Calculated properties

At the r2SCAN on r2SCAN+rVV10 geometries level, one CH4 molecule in borophosphosilicate glass with three B and two P to 14 Si (modelled as Si28B6P4O75) (at one cell's bottleneck, in a ring of 7 Si, 1 B, 3 P and 11 O atoms, centred 2.22 Å from the nearest atom of the undisturbed glass, closest contact H to O 2.15 Å) (remark: not checked against measurements; the glass is a bond-switching model) shows a gas permeation barrier, taken as the maximum insertion energy along the easiest path through the glass with respect to the free gas of 1.18 eV and an ETS − E_min for diffusion (TS: highest point of the easiest path through the glass, min: lowest-energy site) of 1.23 eV.
According to PBE0-D3(BJ) on r2SCAN+rVV10 geometries, one Ar atom in threefold-coordinated (sp²) amorphous BN (at one cell's bottleneck, in a ring of 9 B and 9 N atoms, centred 2.13 Å from the nearest atom of the undisturbed glass, closest contact Ar to N 2.53 Å) (remark: not checked against measurements; the glass is a bond-switching model; bonds of the glass change) has a gas permeation barrier, taken as the maximum insertion energy along the easiest path through the glass with respect to the free gas of 1.49 eV.
According to PBE0-D3(BJ) on r2SCAN+rVV10 geometries, one N2 molecule in hydrogenated amorphous SiCN with 39 atomic percent hydrogen (simulated as Si36N22C28H54) (remark: not checked against measurements; the glass is a bond-switching model; in some cells the top is approximate, as no saddle converged, or a lower path may be missing) has a median activation energy of permeability for 5 model cells (peak of the lowest-barrier path across the glass, gas-phase reference) of 0.46 eV and a median diffusion activation energy ED (5 cells, maximum along the most favourable pathway through the glass, measured from the most stable site) of 0.60 eV.
At the r2SCAN on r2SCAN+rVV10 geometries level, one N2 molecule in densified a-SiO2 (at one cell's bottleneck, in a ring of 9 Si and 9 O atoms, centred 2.12 Å from the nearest atom of the undisturbed glass, closest contact N to O 2.42 Å) (remark: not checked against measurements; the glass is a bond-switching model) shows a gas permeation barrier, taken as the maximum insertion energy along the easiest path through the glass with respect to the free gas of 2.34 eV and an ETS − E_min for diffusion (TS: highest point of the easiest path through the glass, min: lowest-energy site) of 2.01 eV.
According to r2SCAN+rVV10, one Xe atom in Si27C18O45H54 model of porous organosilicate glass (SiCOH) with two methyls for every three silicon atoms (at one cell's bottleneck, centred 2.45 Å from the nearest atom of the undisturbed glass, closest contact Xe to H 2.88 Å) (remark: not checked against measurements; the glass is a bond-switching model; the top is approximate, as no saddle converged) has a gas permeation barrier, taken as the maximum insertion energy along the easiest path through the glass with respect to the free gas of -0.07 eV, an ETS − E_min for diffusion (TS: highest point of the easiest path through the glass, min: lowest-energy site) of 0.25 eV and a change in the permeation barrier due to zero-point motion of 0.01 eV.
According to r2SCAN on r2SCAN+rVV10 geometries, one Ne atom in glassy TiO2 (remark: not checked against measurements; a learned potential made the glass; in some cells the barrier is only a lower bound for its path, or the top is approximate, as no saddle converged) has a median activation energy of permeability for 5 model cells (peak of the lowest-barrier path across the glass, gas-phase reference) of 2.09 eV and a median diffusion activation energy ED (5 cells, maximum along the most favourable pathway through the glass, measured from the most stable site) of 1.78 eV.
At the PBE0-D3(BJ) on r2SCAN+rVV10 geometries level, one Kr atom in glassy HfO2 (at one cell's bottleneck, in a ring of 5 Hf and 5 O atoms, centred 0.69 Å from the nearest atom of the undisturbed glass, closest contact Kr to Hf 2.53 Å) (remark: not checked against measurements; a learned potential made the glass; bonds of the glass change; a lower path may be missing) shows a gas permeation barrier, taken as the maximum insertion energy along the easiest path through the glass with respect to the free gas of 6.43 eV and an ETS − E_min for diffusion (TS: highest point of the easiest path through the glass, min: lowest-energy site) of 5.17 eV.
At the r2SCAN+rVV10 level, one He atom in organosilica glass (SiCOH) with equimolar CH3 and Si (model composition Si22C22O33H66) (remark: not checked against measurements; the glass is a bond-switching model; in some cells the top is approximate, as no saddle converged) shows a median activation energy of permeability for 5 model cells (peak of the lowest-barrier path across the glass, gas-phase reference) of 0.18 eV, a ZPE-corrected Ea for permeation (energy maximum on the lowest-barrier route through the amorphous solid, relative to the free gaseous permeant, median of 5 cells) of 0.22 eV, a median diffusion activation energy ED (5 cells, maximum along the most favourable pathway through the glass, measured from the most stable site) of 0.21 eV and a zero-point-corrected migration barrier (maximum along the most favorable pathway through the glass, referenced to the deepest site, median of 5 simulation cells) of 0.23 eV.
According to PBE0-D3(BJ) on r2SCAN+rVV10 geometries, one CH4 molecule in glassy Si4O5N2 (at one cell's bottleneck, in a ring of 8 Si, 3 N and 5 O atoms, centred 1.9 Å from the nearest atom of the undisturbed glass, closest contact H to O 2.10 Å) (remark: not checked against measurements; a learned potential made the glass) has a gas permeation barrier, taken as the maximum insertion energy along the easiest path through the glass with respect to the free gas of 1.55 eV and an ETS − E_min for diffusion (TS: highest point of the easiest path through the glass, min: lowest-energy site) of 1.65 eV.
According to r2SCAN on r2SCAN+rVV10 geometries, one Ne atom in amorphous C96H54 (a-C:H, [H] = 36 at.%) (remark: not checked against measurements; the glass is a bond-switching model) has a median activation energy of permeability for 5 model cells (peak of the lowest-barrier path across the glass, gas-phase reference) of 0.89 eV and a median diffusion activation energy ED (5 cells, maximum along the most favourable pathway through the glass, measured from the most stable site) of 0.85 eV.
According to PBE0-D3(BJ) on r2SCAN+rVV10 geometries, one CH4 molecule in Si40C44H60 model of a-SiC:H at 42 at% H (at one cell's bottleneck, centred 1.1 Å from the nearest atom of the undisturbed glass, closest contact H to H 1.73 Å) (remark: not checked against measurements; the glass is a bond-switching model) has a gas permeation barrier, taken as the maximum insertion energy along the easiest path through the glass with respect to the free gas of 2.49 eV and an ETS − E_min for diffusion (TS: highest point of the easiest path through the glass, min: lowest-energy site) of 2.21 eV.
According to PBE0-D3(BJ) on r2SCAN+rVV10 geometries, one He atom in amorphous Al2SiO5 (at one cell's bottleneck, in a ring of 3 Al, 3 Si and 6 O atoms, centred 1.71 Å from the nearest atom of the undisturbed glass, closest contact He to O 2.24 Å) (remark: not checked against measurements; a learned potential made the glass) has a gas permeation barrier, taken as the maximum insertion energy along the easiest path through the glass with respect to the free gas of 0.69 eV and an ETS − E_min for diffusion (TS: highest point of the easiest path through the glass, min: lowest-energy site) of 0.67 eV.
At the r2SCAN+rVV10 level, one NO molecule in carbon-bridged OSG (SiCOH) with bridging CH2:O = 1:3 (model Si32C16O48H32) (at one cell's bottleneck, centred 1.82 Å from the nearest atom of the undisturbed glass, closest contact O to H 2.21 Å) (remark: not checked against measurements; the glass is a bond-switching model; the search can miss sites where the gas takes an electron or reacts) shows a gas permeation barrier, taken as the maximum insertion energy along the easiest path through the glass with respect to the free gas of 0.04 eV, an ETS − E_min for diffusion (TS: highest point of the easiest path through the glass, min: lowest-energy site) of 0.32 eV and a change in the permeation barrier due to zero-point motion of 0.03 eV.
According to PBE0-D3(BJ) on r2SCAN+rVV10 geometries, one Cl2 molecule in amorphous silicon oxycarbide with 9% C and no H (modelled as Si42C10O64) (remark: not checked against measurements; the glass is a bond-switching model; for the intact gas, which may also react with the glass; may be too low, as a cell with no path isn't counted; in some cells the top is approximate, as no saddle converged) has a median activation energy of permeability for 4 model cells (peak of the lowest-barrier path across the glass, gas-phase reference) of 0.75 eV and a median diffusion activation energy ED (4 cells, maximum along the most favourable pathway through the glass, measured from the most stable site) of 1.36 eV.
According to PBE0-D3(BJ) on r2SCAN+rVV10 geometries, one He atom in amorphous HfSiO4 (at one cell's bottleneck, in a ring of 3 Hf, 4 Si and 7 O atoms, centred 1.92 Å from the nearest atom of the undisturbed glass, closest contact He to O 2.16 Å) (remark: not checked against measurements; a learned potential made the glass) has a gas permeation barrier, taken as the maximum insertion energy along the easiest path through the glass with respect to the free gas of 0.71 eV and an ETS − E_min for diffusion (TS: highest point of the easiest path through the glass, min: lowest-energy site) of 0.77 eV.
At the r2SCAN on r2SCAN+rVV10 geometries level, one Ne atom in amorphous Si2N2O (at one cell's bottleneck, in a ring of 6 Si, 5 N and 1 O atoms, centred 1.92 Å from the nearest atom of the undisturbed glass, closest contact Ne to O 2.19 Å) (remark: not checked against measurements; a learned potential made the glass) shows a gas permeation barrier, taken as the maximum insertion energy along the easiest path through the glass with respect to the free gas of 1.49 eV and an ETS − E_min for diffusion (TS: highest point of the easiest path through the glass, min: lowest-energy site) of 1.57 eV.